According to HSE06@PBE, HgAlInTe2Se2 (space group C2) has a calculated electronic band gap of 1.43 eV.
According to PET-OMat-S (machine-learned potential), Zr2PtNi (space group P4/mmm) has a compression modulus of 145 GPa.
At the PBE level, ordered NiSi0.25Ge0.75 (space group Pm, monoclinic) (+2% (010) biaxial strain) shows a volume of 13.5 Å3/atom.
At the PET-MAD-S 1.6 (machine-learned potential) level, InHgAsS3 (space group Cc, monoclinic) shows a formation enthalpy of -0.22 eV per atom.
According to r2SCAN+rVV10, Pb2CuTeO6 (space group I4/m, tetragonal) (-1% (001) biaxial strain) has a volume of 12.7 Å3/atom.
At the PBE0 level, YScAlN3 (space group Amm2, orthorhombic) (under 4 GPa) shows a calculated E_g (direct) of 2.266 eV.
According to GFN1-xTB (tight binding), ordered Sn0.25Si0.25Ge0.5 (space group P-4m2, tetragonal) (uniaxial [100] strain of -1%) (remark: without LO-TO splitting) has a maximum zone-center phonon frequency (no LO-TO splitting) of 340 1/cm.
According to PBEsol, Ga2AlAs2Sb (space group Imm2, orthorhombic) (uniaxial [100] strain of +1.5%) has a calculated electronic band gap of 0.36 eV.